First-principles data

When Mg<sub>4</sub>WTe<sub>3</sub>O<sub>16</sub> in C2 (-3% biaxial strain parallel to (001), zero out-of-plane strain) is calculated with r2SCAN (remark: doubtful: two programs disagree under PBEsol), the strain energy is 23.61 meV per atom.
When Ti<sub>3</sub>Sn in Cmcm (at 4 GPa) is calculated with OFR2, the average DOS within approximately ±0.2 eV of the Fermi level is 0.910 states/eV per atom.
When 4H-Ge in P63/mmc (+3% shear strain between [0001] and [11-20]) is calculated with PBEsol0, the calculated bandgap is 1.0 eV.
We ran r2SCAN on Sr<sub>2</sub>MoAgO<sub>6</sub> in C2/m (cell parameters taken from Ba<sub>2</sub>MoAgO<sub>6</sub>) and found that its avg. NN distance r<sub>NN</sub> is 2.088 Å and its mean distance between the strontium site and the 12 closest atoms is 2.969 Å.